Computed values

one H atom captured in an O vacancy in a-InGaZnO_x (In:Ga:Zn = 1:1:4), Fermi energy set to the CBM, with respect to ½O2 and ½H2
functional: DFT-HSE06
remark: a learned potential made the glass; not checked against measurements; some of its traps are shallow in r2SCAN, and may ionise in a larger cell
SD of E_form over sites (charge state -1): 0.47 eV

a shorted capacitor of tetragonal (P4mm) KNbO3 (001) between Ni-ended NiAl(001) electrodes, 17 cation planes thick, ending in NbO2, CsCl-type NiAl strained to fit the film, abrupt single-domain model, at the interface that the polarization points toward
functional: r²SCAN+rVV10
remark: not checked against measurements
areal density of O(film)–Ni(electrode) contacts: 12.7 per nm²
minimum O(film)–Ni(electrode) interatomic distance d_min: 1.91 Å
average O(film)–Ni(electrode) contact distance: 1.91 Å
areal density of Nb(film)–Ni(electrode) contacts: 25.4 per nm²
minimum Nb(film)–Ni(electrode) interatomic distance d_min: 2.73 Å
average Nb(film)–Ni(electrode) contact distance: 2.73 Å